Simulation summary

orthorhombic barium metasilicate (at a temperature of 300 K) was studied in r²SCAN, where its a-axis phonon thermal conductivity κph equals 2.8 W/mK, its lattice thermal conductivity along the b axis equals 0.91 W/mK and its c-axis lattice thermal conductivity equals 0.92 W/mK.